First-principles data

Experimentally, BaO (Fm-3m) has an electron affinity of 0.57 eV. Within DFT-PBEsol, a (10-10)-oriented surface of BaO in P6₃/mmc, #194 (15.6 Å film) is found to have an electron affinity χ of 1.08 eV.
The point defect Vac_{Br}× (next to 4 Na) in ordered Rb₀.₄Na₀.₆Br in C2/m, #12 (30-atom cell, from the pure elements) was studied in PET-OMat-S (machine-learned potential), where its defect formation enthalpy ΔH_f equals 3.65 eV.
ordered Cs₀.₅K₀.₅NaTe₀.₅Se₀.₅ in Pm, #6 was studied in B1WC (remark: doubtful: it includes the strain energy of another functional's geometry), where its enthalpy of mixing ΔH_mix from the P21/m end members CsKNa₂Te₂ and CsKNa₂Se₂ equals 9.223 meV atom⁻¹.
A (100)-oriented surface of AgAl₃ in Pmmn, #59 (8.7 Å film) was studied in MACE-MPA-0 (machine-learned potential), where its specific surface energy equals 0.84 J/m2.
Within r²SCAN+D3(BJ), a (10-10)-oriented surface of MgCdZnSe₃ in P6₃mc, #186 (3.6 Å film) is found to have an ionization energy of 5.84 eV.
Within HISS, the point defect Hᵢ× in VIr₆Rh in P4/mmm, #123 (32-atom cell) is found to have an electronic density of states near the Fermi level (within about 0.4 eV) of 0.599 states/eV per atom.
A neutral Pt vacancy (8-fold site) in SrPt5 in P6/mmm (36-atom cell) was studied in rMS-RPBEl, where its electronic density of states near the Fermi level (within about 0.4 eV) equals 0.717 states/eV per atom.
The point defect Fᵢ× in NaFeAlH₆ in P312, #149 (72-atom cell) was studied in r²SCAN+rVV10, where its total spin moment m_s of the cell equals 1 μB.
CoCuAl₃ in R3m, #160 was studied in DFT-HSE06, where its electronic density of states near the Fermi level (within about 0.4 eV) equals 0.294 states/eV per atom, its DOS spin polarization near E_F equals -18.00 % and its maximum local spin moment equals 1.874 μB.
A (010)-oriented surface of ordered In₀.₅Al₀.₅Se in Cc, #9 (13.0 Å film) was studied in DFT-HSE06 (remark: doubtful: it includes the strain energy of another functional's geometry), where its specific surface energy equals 0.20 J/m2.
Within DFT-PBEsol, Zr8PdPt7Sn2Ge2Si4 in Cm is found to have an E_form of -1.01 eV per atom.
The point defect Se_{O} in LiNbO₂ in P6₃/mmc, #194 (1 in 16) was studied in DFT-HSE06, where its energy of substitution equals 5.04 eV.
A (11-20)-oriented surface of Ti₂Ni₃Si₄ in P-3m1, #164 (7.6 Å film) was studied in HSE12s, where its electronic density of states near the Fermi level (within about 0.2 eV) equals 0.369 states/eV per atom.
Within rev-vdW-DF2, TiMo₃S₆Se₂ in Pmm2, #25 is found to have an electronic density of states near the Fermi level (within about 0.4 eV) of 0.380 states/eV per atom.
The point defect Vac_{Au}× in Ba₂Pd₄AuSn₃ in P-4m2, #115 (40-atom cell) was studied in r²SCAN+SOC, where its electronic density of states near the Fermi level (within about 0.4 eV) equals 0.526 states/eV per atom.
Within WC, HfW2MoSi7As in Cmmm (far pair) is found to have an electronic density of states near the Fermi level (within about 0.4 eV) of 0.282 states/eV per atom.